Simulation summary

SevenNet-0 (machine-learned potential) predicts that the (11-20) surface of MnFe3 in P-6m2 (4.9 Å film) has a surface energy per unit area of 2.21 J/m². DFT-PBE predicts that a HfNi2Si2(100) slab in No. 139 (d_slab = 5.6 Å) (remark: doubtful: it includes the strain energy of another functional's geometry) has a surface energy per unit area of 2.19 J/m². DFT-PBEsol predicts that an α-iron(110) slab (d_slab = 17.7 Å) has a surface energy per unit area of 2.92 J/m². In experiments on Fe (δ, Im-3m), the mean surface energy is 1.91 J/m² (at melting point, in argon, zero creep). r2SCAN+D3(BJ)-ATM gives an ordered Na0.5Li0.5Ga4(010) slab in No. 12 (d_slab = 8.4 Å) (remark: doubtful: it includes the strain energy of another functional's geometry) a surface energy per unit area of 0.77 J/m². rigid-ion Morse (force field) predicts that an ordered Ge0.5Si0.5O2(100) slab in No. 113 (d_slab = 4.4 Å) has a surface energy per unit area of 1.19 J/m². r2SCAN+D3(BJ) gives a Sc4O3Se2S(100) slab in No. 5 (d_slab = 17.5 Å) (remark: doubtful: the cells may differ in a second way, such as a distortion that only some of them made, so their differences needn't come from the stated change) a surface energy per unit area of 0.05 J/m². DFT (LDA) predicts that the (11-20) surface of Mg2PCl in P-6m2 (6.7 Å film) (remark: doubtful: it includes the strain energy of another functional's geometry) has a surface energy per unit area of 0.47 J/m². DFT-r2SCAN gives a Ga2AlPAs2(010) slab in No. 44 (d_slab = 5.9 Å) (remark: doubtful: it includes the strain energy of another functional's geometry) a surface energy per unit area of 0.77 J/m². revPBE gives the (11-20) surface of Ga2AsBi in R3m (4.2 Å film) (remark: doubtful: it includes the strain energy of another functional's geometry) a surface energy per unit area of 0.18 J/m². DFT-PBE predicts that a B2 ScAg(110) slab in No. 221 (d_slab = 7.3 Å) has a surface energy per unit area of 1.14 J/m². DFT-PBEsol predicts that the (111) surface of Ag in Fm-3m (9.6 Å film) (remark: doubtful: it includes the strain energy of another functional's geometry) has a surface energy per unit area of 0.97 J/m². As measured, Ag (Fm-3m) has a mean surface energy of 1.13 J/m² (solid-vapor interface). DFT-PBE gives the (11-20) surface of In2GaAlN4 in R3m (5.0 Å film) (remark: doubtful: it includes the strain energy of another functional's geometry) a surface energy per unit area of 1.41 J/m². DFT-r2SCAN gives the (11-20) surface of CoAuIn2Al2 in R-3m (8.4 Å film) a surface energy per unit area of 1.12 J/m². PET-OMat-S (machine-learned potential) gives a 2H-aluminum phosphide(10-10) slab (d_slab = 16.7 Å) a surface energy per unit area of 0.79 J/m². DFT-r2SCAN predicts that an InGaAlSb3(010) slab in No. 8 (d_slab = 19.9 Å) (remark: doubtful: it includes the strain energy of another functional's geometry) has a surface energy per unit area of 0.49 J/m². PET-OMat-S (machine-learned potential) predicts that the (001) surface of rock-salt TiN in Fm-3m (10.5 Å film) has a surface energy per unit area of 1.13 J/m². DFT (LDA) gives the (0001) surface of MoSn2 in P6222 (7.4 Å film) a surface energy per unit area of 1.37 J/m². DFT-PBEsol gives the (010) surface of HfSnO4 in P21/m (5.2 Å film) a surface energy per unit area of 1.69 J/m². DFT-PBEsol gives a TiNb3Ru6Al2(10-10) slab in No. 164 (d_slab = 3.8 Å) a surface energy per unit area of 2.94 J/m². LDA (VWN) gives a bct tin(100) slab in No. 139 (d_slab = 7.9 Å) (remark: doubtful: it includes the strain energy of another functional's geometry) a surface energy per unit area of 0.69 J/m². In experiments on Sn (I41/amd), the mean surface energy is 0.685 J/m² (in Sn vapour, wire stretching). PW91 gives a CoPtGeSi(100) slab in No. 31 (d_slab = 3.5 Å) (remark: doubtful: it includes the strain energy of another functional's geometry) a surface energy per unit area of 1.35 J/m². DFT-r2SCAN predicts that an ordered AlP0.25As0.5Sb0.25(11-20) slab in No. 156 (d_slab = 4.1 Å) has a surface energy per unit area of 0.59 J/m². PBE+D3(BJ) gives an ordered Rb0.5K0.5Br0.5I0.5(110) slab in No. 123 (d_slab = 14.1 Å) a surface energy per unit area of 0.18 J/m². DFT-r2SCAN gives the (100) surface of MnFeCo in I4mm (7.0 Å film) (remark: doubtful: it includes the strain energy of another functional's geometry) a surface energy per unit area of 2.23 J/m².